{"formula": "cyclo[C(CH2CH3)(SiCl2)CHCHCHCH] on Si-terminated IrSi(011) (axes b < a < c)", "xc": "RPBE//rev-vdW-DF2", "remark": "the same calculation in rev-vdW-DF2 missed its lab check", "ΔE_form (ref. CH4(g), SiH4(g), HCl(g), H2(g)) [eV]": 5.86}
{"formula": "clean (100) surface of TiN", "case": "reaction MoO2Br2 → MoO2Br* + Br* at a full inhibitor layer of bis(dimethylamino)dimethylsilane (bound by SiMe2(NMe2)2 → SiC4H12N* + C2H6N*; 1.1 per nm²), less one molecule per cell,, 1.78 nm² surface unit cell, gas-phase pressure of 10 Pa", "xc": "transition-state theory on r²SCAN+rVV10", "remark": "not checked against measurements; its electronic state is in doubt; with estimated vibrations", "Arrhenius activation energy of the reaction from the adsorbed state at 400 °C [eV]": 0.78, "log10 of the prefactor of the reaction from the adsorbed state in s⁻¹ at 400 °C": 13.2, "log10 of the surface reaction rate constant relative to the adsorbed state, k in s⁻¹, T = 400 °C": 7.3, "log10 of the backward rate constant (s⁻¹) at 400 °C": 10.9, "log10(r_fwd / s⁻¹) per site at 400 °C, reverse reaction neglected": 4.1}